DFT results

Q: What does PET-OMat-S (machine-learned potential) give for HfNbSn in I4/mmm?
A: The elastic modulus C44 is 28.25 GPa and the polycrystalline Poisson's ratio ν (Hill average) is 0.379.

Q: What does MACE-MPA-0 (machine-learned potential) give for tetragonal Al4RhRu3 in P4/mmm, tetragonal?
A: The elastic modulus C44 is 118.8 GPa, the polycrystalline Poisson's ratio ν (Hill average) is 0.237, the longitudinal sound speed in the polycrystalline material is 6.788 km/s, the transverse elastic wave velocity in the polycrystal is 3.986 km/s and the ΘD (elastic) is 551.4 K.

Task: estimate the r2SCAN result for hexagonal LuLaO3 in P-6m2, hexagonal.
Answer: elastic modulus C44 29.30 GPa, polycrystalline Poisson's ratio ν (Hill average) 0.348, longitudinal sound speed in the polycrystalline material 5.216 km/s, transverse elastic wave velocity in the polycrystal 2.521 km/s and ΘD (elastic) 310.4 K

Q: What does PET-OMAD-S (machine-learned potential) give for In4SnTe5 in I4/mmm?
A: The elastic modulus C44 is 11.57 GPa, the polycrystalline Poisson's ratio ν (Hill average) is 0.330, the longitudinal sound speed in the polycrystalline material is 3.119 km/s, the transverse elastic wave velocity in the polycrystal is 1.572 km/s and the ΘD (elastic) is 170.0 K.

Task: estimate the PET-OMat-S (machine-learned potential) result for KNa2CrO4 in I-42m.
Answer: elastic modulus C44 25.53 GPa, polycrystalline Poisson's ratio ν (Hill average) 0.300, longitudinal sound speed in the polycrystalline material 4.921 km/s, transverse elastic wave velocity in the polycrystal 2.632 km/s and ΘD (elastic) 349.8 K

Q: What does SOGGA give for trigonal RhLiS2 in P-3m1, trigonal?
A: The elastic modulus C44 is 35.62 GPa, the polycrystalline Poisson's ratio ν (Hill average) is 0.268, the longitudinal sound speed in the polycrystalline material is 5.298 km/s, the transverse elastic wave velocity in the polycrystal is 2.985 km/s and the ΘD (elastic) is 400.2 K.

Task: estimate the MACE-MPA-0 (machine-learned potential) result for tetragonal AlIn4N5 in I-4m2, tetragonal.
Answer: elastic modulus C44 77.08 GPa, polycrystalline Poisson's ratio ν (Hill average) 0.313, empirical Vickers hardness estimate 8.256 GPa, longitudinal sound speed in the polycrystalline material 5.676 km/s, transverse elastic wave velocity in the polycrystal 2.963 km/s and ΘD (elastic) 401.7 K

Task: estimate the PET-OMat-S (machine-learned potential) result for tetragonal InTa3 in P4/mmm, tetragonal.
Answer: elastic modulus C44 88.89 GPa, polycrystalline Poisson's ratio ν (Hill average) 0.338, longitudinal sound speed in the polycrystalline material 3.939 km/s, transverse elastic wave velocity in the polycrystal 1.950 km/s and ΘD (elastic) 244.1 K

Task: estimate the MACE-MPA-0 (machine-learned potential) result for orthorhombic AgBaO2 in Cmmm, orthorhombic.
Answer: elastic modulus C44 31.41 GPa, polycrystalline Poisson's ratio ν (Hill average) 0.263, longitudinal sound speed in the polycrystalline material 4.487 km/s, transverse elastic wave velocity in the polycrystal 2.546 km/s and ΘD (elastic) 324.1 K

Task: estimate the PET-OMAD-S (machine-learned potential) result for tetragonal Zn3Au2Rh in P4/mmm, tetragonal.
Answer: elastic modulus C44 60.29 GPa, polycrystalline Poisson's ratio ν (Hill average) 0.385, longitudinal sound speed in the polycrystalline material 3.824 km/s, transverse elastic wave velocity in the polycrystal 1.657 km/s and ΘD (elastic) 228.4 K

Q: What does SevenNet-0+D3(BJ) (machine-learned potential) give for tetragonal MnMgCs2F6 in P4/mmm, tetragonal?
A: The elastic modulus C44 is 33.69 GPa, the Γ-point frequency of the computational cell's topmost phonon branch is 377.9 cm⁻¹, the polycrystalline Poisson's ratio ν (Hill average) is 0.285, the longitudinal sound speed in the polycrystalline material is 4.562 km/s, the transverse elastic wave velocity in the polycrystal is 2.500 km/s and the ΘD (elastic) is 330.2 K.

Q: What does MACE-MPA-0 (machine-learned potential) give for LaNiGeN in P4/nmm?
A: The elastic modulus C44 is 50.81 GPa, the polycrystalline Poisson's ratio ν (Hill average) is 0.299, the longitudinal sound speed in the polycrystalline material is 4.573 km/s, the transverse elastic wave velocity in the polycrystal is 2.446 km/s and the ΘD (elastic) is 320.9 K.

Q: What does PET-OMAD-S (machine-learned potential) give for tetragonal Y3PSb2 in I4/mmm, tetragonal?
A: The elastic modulus C44 is 27.25 GPa, the polycrystalline Poisson's ratio ν (Hill average) is 0.251, the longitudinal sound speed in the polycrystalline material is 4.670 km/s, the transverse elastic wave velocity in the polycrystal is 2.692 km/s and the ΘD (elastic) is 299.0 K.

Task: estimate the MACE-MPA-0 (machine-learned potential) result for hexagonal Ru3Zr3Ge2Si in P-62m, hexagonal.
Answer: elastic modulus C44 119.6 GPa, Γ-point frequency of the computational cell's topmost phonon branch 386.8 cm⁻¹, polycrystalline Poisson's ratio ν (Hill average) 0.314, longitudinal sound speed in the polycrystalline material 6.169 km/s, transverse elastic wave velocity in the polycrystal 3.213 km/s and ΘD (elastic) 421.4 K

Task: estimate the PET-OMat-S (machine-learned potential) result for tetragonal SnIn2AgSr in I4mm, tetragonal.
Answer: elastic modulus C44 19.17 GPa, polycrystalline Poisson's ratio ν (Hill average) 0.306, longitudinal sound speed in the polycrystalline material 3.149 km/s, transverse elastic wave velocity in the polycrystal 1.665 km/s and ΘD (elastic) 182.8 K

Q: What does MACE-MPA-0 (machine-learned potential) give for trigonal PdCo6 in P-3m1, trigonal?
A: The elastic modulus C44 is 72.50 GPa and the polycrystalline Poisson's ratio ν (Hill average) is 0.301.

Task: estimate the PBEsol result for tetragonal PdCs2H4 in P4_2/mnm, tetragonal.
Answer: elastic modulus C44 3.96 GPa, polycrystalline Poisson's ratio ν (Hill average) 0.327, longitudinal sound speed in the polycrystalline material 2.282 km/s, transverse elastic wave velocity in the polycrystal 1.158 km/s and ΘD (elastic) 135.5 K

Q: What does MACE-MPA-0+D3(BJ) (machine-learned potential) give for 3R-WS2 in R3m?
A: The elastic modulus C44 is 7.86 GPa and the polycrystalline Poisson's ratio ν (Hill average) is 0.243.

Q: What does PET-OMAD-S (machine-learned potential) give for Ag3Cu7 in R-3m?
A: The elastic modulus C44 is 37.41 GPa and the polycrystalline Poisson's ratio ν (Hill average) is 0.354.

Q: What does SevenNet-l3i5 (machine-learned potential) give for CsAlBiH in P3m1?
A: The elastic modulus C44 is 7.45 GPa, the polycrystalline Poisson's ratio ν (Hill average) is 0.274, the longitudinal sound speed in the polycrystalline material is 2.190 km/s, the transverse elastic wave velocity in the polycrystal is 1.221 km/s and the ΘD (elastic) is 127.8 K.

Q: What does r2SCAN give for rhombohedral SnInAlMgO6 in R3, rhombohedral?
A: The elastic modulus C44 is 80.76 GPa, the ΔE_mix vs. R3 MgIn2SnO6 and R3 MgAl2SnO6 is 14.38 meV/atom, the polycrystalline Poisson's ratio ν (Hill average) is 0.291, the longitudinal sound speed in the polycrystalline material is 7.312 km/s, the transverse elastic wave velocity in the polycrystal is 3.972 km/s and the ΘD (elastic) is 594.5 K.

Q: What does PET-OMat-S (machine-learned potential) give for rhombohedral NiInO3 in R3c, rhombohedral?
A: The elastic modulus C44 is 52.03 GPa, the polycrystalline Poisson's ratio ν (Hill average) is 0.320, the longitudinal sound speed in the polycrystalline material is 5.531 km/s, the transverse elastic wave velocity in the polycrystal is 2.848 km/s and the ΘD (elastic) is 424.1 K.

Task: estimate the SevenNet-l3i5 (machine-learned potential) result for tetragonal OsRb2Cl4Br2 in I4/mmm, tetragonal.
Answer: elastic modulus C44 4.99 GPa, polycrystalline Poisson's ratio ν (Hill average) 0.324, longitudinal sound speed in the polycrystalline material 1.969 km/s, transverse elastic wave velocity in the polycrystal 1.006 km/s and ΘD (elastic) 106.0 K

Task: estimate the PET-MAD-S 1.6 (machine-learned potential) result for trigonal VTi3C2P2 in P3m1, trigonal.
Answer: elastic modulus C44 182.4 GPa, polycrystalline Poisson's ratio ν (Hill average) 0.208, longitudinal sound speed in the polycrystalline material 8.764 km/s, transverse elastic wave velocity in the polycrystal 5.321 km/s and ΘD (elastic) 762.0 K

Task: estimate the PET-OMat-S (machine-learned potential) result for rhombohedral Ni4SrO8 in R-3m, rhombohedral (remark: doubtful: the cell is unstable against strain in DFT).
Answer: elastic modulus C44 20.84 GPa and polycrystalline Poisson's ratio ν (Hill average) 0.283

Q: What does PBEsol give for SrMoF6 in Fm-3m?
A: The elastic modulus C44 is 5.39 GPa, the maximum spin magnetic moment on a single atom is 1.234 Bohr magnetons and the polycrystalline Poisson's ratio ν (Hill average) is 0.342.

Task: estimate the SevenNet-0 (machine-learned potential) result for rhombohedral Bi4Ga3AlCd4Te4 in R3m, rhombohedral.
Answer: elastic modulus C44 8.61 GPa, Γ-point frequency of the computational cell's topmost phonon branch 246.9 cm⁻¹, ΔE_mix vs. R3m CdGaBiTe and R3m CdAlBiTe -0.807 meV/atom, polycrystalline Poisson's ratio ν (Hill average) 0.362, longitudinal sound speed in the polycrystalline material 2.779 km/s and transverse elastic wave velocity in the polycrystal 1.294 km/s

Q: What does PET-OMat-S (machine-learned potential) give for rhombohedral Zn3HgSeTe3 in R3m, rhombohedral?
A: The elastic modulus C44 is 16.26 GPa and the polycrystalline Poisson's ratio ν (Hill average) is 0.307.

Q: What does MACE-MPA-0 (machine-learned potential) give for FeIr2Pd in R3m?
A: The elastic modulus C44 is 87.52 GPa, the polycrystalline Poisson's ratio ν (Hill average) is 0.306, the longitudinal sound speed in the polycrystalline material is 5.052 km/s, the transverse elastic wave velocity in the polycrystal is 2.669 km/s and the ΘD (elastic) is 368.8 K.

Task: estimate the PET-MAD-S 1.6 (machine-learned potential) result for tetragonal GaLiS2 in I-42d, tetragonal.
Answer: elastic modulus C44 35.40 GPa, Γ-point frequency of the computational cell's topmost phonon branch 377.4 cm⁻¹, polycrystalline Poisson's ratio ν (Hill average) 0.283, longitudinal sound speed in the polycrystalline material 5.162 km/s, transverse elastic wave velocity in the polycrystal 2.838 km/s and ΘD (elastic) 347.0 K

Task: estimate the PET-OMat-S (machine-learned potential) result for HfPd2Cu in P4/mmm.
Answer: elastic modulus C44 53.32 GPa and polycrystalline Poisson's ratio ν (Hill average) 0.355

Task: estimate the PET-OMat-S (machine-learned potential) result for rhombohedral InCu2Ag2 in R-3m, rhombohedral.
Answer: elastic modulus C44 21.41 GPa, polycrystalline Poisson's ratio ν (Hill average) 0.376, longitudinal sound speed in the polycrystalline material 3.510 km/s, transverse elastic wave velocity in the polycrystal 1.565 km/s and ΘD (elastic) 204.8 K